Compound, Space group, System, Functional, Remark, Result
Ce2TiO6, "P-3m1, No. 164", -, PBEsol, doubtful, hole eff. mass (directional harmonic avg.) 0.997 m₀
Mn2FeCoO4, "I-4, No. 82", -, PBEsol, not the ground state, D(E) averaged from about 0.2 eV below to about 0.2 eV above EF 0.952 states/eV per atom; spin polarisation in the vicinity of the Fermi level -16.89 %; maximum site-projected spin moment 3.634 μ_B
In2MnZnF6, "Fm-3m, No. 225", -3% strain applied along the [110] axis, N12, -, net spin moment 0.50 Bohr magnetons per atom
Mn2Cl2BrI, "Cm, No. 8", uud spin arrangement, rev-vdW-DF2, -, net spin moment 0.56 Bohr magnetons per atom
Ir2InB, "Cmcm, No. 63", -1% strain applied along the [010] axis, PBEsol, -, "elastic strain energy 1.122 meV/atom; σ (uniaxial, tension positive) -2.600 GPa"
Ca5Bi2OSe, "P4/mmm, No. 123", -, HSE06, -, computed Eg 1.58 eV
W2TiS6, "P-6m2, No. 187", -, optB86b-vdW, -, D(E) averaged from about 0.2 eV below to about 0.2 eV above EF 0.191 states/eV per atom
AgBC4N4, "P-43m, No. 215", -, PET-OMAD-S (machine-learned potential), -, Voigt–Reuss–Hill shear modulus 2.44 GPa; Hill-averaged Young's modulus 7.17 GPa; C11 42.58 GPa; C12 41.83 GPa; C44 6.43 GPa; VRH Poisson's ratio 0.472